GeBi2Te4, sheet, uniaxially strained in-plane by -0.5%, normal to a shortest lattice vector
functional: revPBE
remark: doubtful
ionization energy: 4.59 eV

ScBiTa2O4S4, sheet
functional: DFT-HSE06
remark: doubtful
ionization energy: 6.00 eV

ordered Hf0.5Zr0.5Se3, sheet, in-plane ε_xx = ε_yy = +2%
functional: LDA+SOC
remark: doubtful
ionization energy: 5.44 eV

WSeTe, sheet
functional: DFT-PBEsol
ionization energy: 4.87 eV